First-principles data

crystal & symmetry & case & experimental value & method & remark & result \\
\hline
fcc Fe & - & Ge$_{\mathrm{Fe}}$ defect, 1-in-27 replacement & - & r²SCAN & doubtful & net spin moment of the cell 71.89 μB \\
Th$_{2}$NSbO (100) surface & I$\bar{4}$m2, no. 119 & t$_{film}$ = 12.0 Å & - & DFT-LDA & - & work function 3.3 eV \\
La$_{4}$SbSe$_{3}$ & Pmmm, no. 47 & Cl$_{\mathrm{Se}}$ defect (site 2 of 2), 1-in-12 replacement & - & HSE & - & substitution energy 1.1 eV \\
ST12 Si & - & - & - & optB88-vdW & - & median energy of the optical transitions 2.919 eV \\
AlGaS2F2 & Pm & - & - & HSE06+D3 & - & volume 19 Å³/atom \\
InZr$_{4}$C$_{2}$S & P$\bar{6}$m2, no. 187 & neutral V$_{\mathrm{C}}$ defect, 32 atoms per supercell, pure elements as reference & - & HSE & doubtful: it includes the strain energy of another functional's geometry & defect formation energy 3.5 eV \\
Ni$_{8}$N (111) surface & Fm$\bar{3}$m, no. 225 & t$_{film}$ = 12.3 Å & - & PBEsol+DMFT & - & calculated band gap 0.0 eV \\
ordered Cd$_{0.5}$Zn$_{0.5}$S$_{0.25}$Se$_{0.75}$ & Amm2, no. 38 & Ga$_{\mathrm{Cd}}$ defect, 1-in-8 replacement & - & r2SCAN+rVV10 & - & substitution energy 1.2 eV \\
InGeGaTe$_{3}$ & P3m1, no. 156 & - & - & GGA-PBEsol & - & volume 27 Å³/atom \\
TiCoSi & P31m & Y substituting for Ti, 1 in 9 & - & PET-OMat-S (machine-learned potential) & - & substitution energy 1.1 eV \\
CrInCs$_{2}$I$_{5}$Cl & I4mm, no. 107 & - & - & GGA-PBEsol & not the ground state & energy of formation -1.1 eV/atom \\
AlTaTi & P6$_{3}$/mmc, no. 194 & - & - & r²SCAN & - & lattice constant a 4.584 Å; lattice constant c 5.457 Å; density 8.553 g/cm³; mean distance to the nearest neighbour 2.674 Å; shortest distance between two atoms 2.647 Å \\
InIr$_{2}$Mg & Fm$\bar{3}$m, no. 225 & neutral V$_{\mathrm{In}}$ defect, supercell size: 32 atoms & - & r²SCAN & - & mean outward shift of the defect site's first shell of neighbours -0.104 Å; largest shift of a host atom 0.104 Å \\
ordered BeCl$_{1.5}$I$_{0.5}$ & Cm, no. 8 & Cu$_{\mathrm{Be}}$ defect, 1-in-12 replacement & - & r2SCAN+D3(BJ) & - & lattice constant a 11.90 Å; lattice constant b 5.452 Å; lattice constant c 5.415 Å; mean distance from the doped site to its 3 nearest neighbours 2.251 Å; change in volume per atom 1.248 % \\
L12 Co$_{3}$Ti & Pm$\bar{3}$m, no. 221 & Li$_{\mathrm{Co}}$ defect, 1-in-24 replacement & - & GGA-PBEsol & - & substitution energy 0.9 eV \\
TaHf$_{2}$Se$_{6}$ & C2/m, no. 12 & nanosheet, 1-layer-thick film & - & r2SCAN+SOC & - & density of states within about 0.2 eV of the Fermi level 0.319 states/eV per atom \\
1T-NbSe$_{2}$ & P$\bar{3}$m1, no. 164 & Ni$_{\mathrm{Nb}}$ defect, 11.1% Ni doping & - & PBEsol+DMFT & - & largest lasting moment of a d shell in the paramagnet 0.205 μB; largest instantaneous moment of a d shell 1.713 μB \\
Al$_{8}$Ga$_{2}$V (001) surface & P$\bar{1}$, no. 2 & t$_{film}$ = 20.8 Å & - & r²SCAN & doubtful: it includes the strain energy of another functional's geometry & surface energy 1.0 J/m2 \\
Zr5FeSb3 & P63/mcm & Bi substituting for Sb, 1 in 12 & - & GGA-PBEsol & - & lattice constant a 8.560 Å; lattice constant c 5.728 Å; mean distance from the doped site to its 13 nearest neighbours 3.198 Å; change in volume per atom 0.450 % \\
Ni$_{2}$PdCoFe$_{2}$ & - & (100)-cut slab, ~11 Å thick, indexed on the ordered crystal's axes & - & r²SCAN & - & work function 4.2 eV \\
Fr3CuAg2Sb2 & C2/m & - & - & GGA-PBEsol & doubtful & mean electronic relative permittivity 8.117; long-wavelength refractive index (mean over directions) 2.849 \\
InAgSe$_{2}$ & R3m, no. 160 & - & InAgSe2 (I-42d): band gap = 1.2 eV & HSE & - & calculated band gap 0.0 eV \\
Sn$_{2}$FeZr$_{6}$ & P$\bar{6}$2m, no. 189 & - & - & r2SCAN+rVV10 & - & calculated band gap 0.0 eV \\
TaBa$_{2}$Li$_{3}$N$_{4}$ (001) surface & C2/c, no. 15 & t$_{film}$ = 4.8 Å & - & BEEF-vdW & doubtful: it includes the strain energy of another functional's geometry & surface energy 0.8 J/m2 \\